Simulation summary

According to HSE06+SOC, the Si/Si₁₋ₓGeₓ (x = 0.0625) heterojunction (substrate: Si₀.₅Ge₀.₅(001)) has an electron barrier from the first layer into the second of 0.0466 eV, a hole barrier from the first layer into the second of -0.0298 eV, a calculated first layer's gap of 0.793 eV and a calculated second layer's gap of 0.809 eV.
At the r2SCAN+rVV10 level, Mo₅Si₃(110)/NdCuS₂(001) (remark: this method failed a lab check: work of separation) shows a work of separation of 1.98 J/m².
At the a dielectric-dependent hybrid+SOC level, the BaHfₓTi₁₋ₓO₃ (x = 0.25)/SrₓPb₁₋ₓHfO₃ (x = 0.5) heterojunction (substrate: KTa₀.₇₅Nb₀.₂₅O₃(001)) (remark: this method failed a lab check: barrier for electrons) shows an electron barrier from the first layer into the second of 1.07 eV.
At the r2SCAN+rVV10 level, R-3m AgInO2(01-12) on F-43m BAs(110) shows a work of separation of 1.39 J/m², a shortest distance across of 1.39 Å and an interface dipole of -0.548 eV.